[DFT (r2SCAN)] Sn-doped Σ3 (111)[1-10] symmetric tilt grain boundary of fcc Rh, substituting for Rh on the boundary plane, one solute atom per 0.75 nm² (remark: this method missed its lab check): energy change on moving the solute from a substitutional site in bulk Rh to the segregation site = -0.02 eV